Calculated properties

When ScHfMo2Ga2 (Amm2) (+3% uniaxial deformation along [010]) is calculated with PET-OMAD-S (machine-learned potential), the volume per atom is 17 Å^3/atom.

We ran PBE on TiVO3 (R-3) (remark: not the ground state) and found that its volume per atom is 10 Å^3/atom.